CsCNS(100) in Pnma, film thickness 11.9 Å; DFT-PBEsol; electron affinity (EA) 1.32 eV
PtO2 in P63mc, sheet, 1 layer; PBE+D3(BJ); electron affinity (EA) 5.30 eV